Calculated properties

| Formula | Space group | System | Method | Bulk modulus [GPa] | experiment |
|---|---|---|---|---|---|
| trigonal Zn2SeO | P3m1, No. 156 | - | MACE-MPA-0 (machine-learned potential) | 71 | - |
| orthorhombic KBiSn2O6 | Amm2, No. 38 | - | SevenNet-l3i5 (machine-learned potential) | 114 | - |
| L12 Zr3Al | - | - | DFT (PBE) | 100 | - |
| rhombohedral La4Hf3O12 | R-3, No. 148 | - | MACE-MPA-0 (machine-learned potential) | 146 | - |
| hcp Cd | - | - | SevenNet-0 (machine-learned potential) | 40 | bulk modulus = 49.03 GPa (298 K) |
| monoclinic MnCoSb4 | P2/m, No. 10 | - | MACE-MPA-0 (machine-learned potential) | 57 | - |
| monoclinic SnC2O6 | C2, No. 5 | - | MACE-MPA-0 (machine-learned potential) | 83 | - |
| cubic TiZn | Pm-3m, No. 221 | keeping the MnZn lattice | PET-OMat-S (machine-learned potential) | 197 | - |
| monoclinic TaVSe5 | Pm, No. 6 | - | MACE-MPA-0 (machine-learned potential) | 8 | - |
| tetragonal TaMoC2 | P4/mmm, No. 123 | - | PET-OMat-S (machine-learned potential) | 323 | - |
| tetragonal ReMoO6 | P4mm, No. 99 | - | SevenNet-0 (machine-learned potential) | 151 | - |
| HfW2MoO8 | P2/m | - | DFT (PBEsol) | 256 | - |
| tetragonal CrFeCo3Cu3 | P-4m2, No. 115 | - | MACE-MPA-0 (machine-learned potential) | 154 | - |
| hexagonal NbC | P-6m2, No. 187 | keeping the NbN lattice | DFT (PBEsol) | 364 | unstrained NbC (NaCl type, Fm-3m): bulk modulus = 311 GPa |
| trigonal SiSn | P-3m1, No. 164 | - | PET-OMAD-S (machine-learned potential) | 53 | - |
| 2H-SiGe | - | - | DFT (PBE) | 74 | - |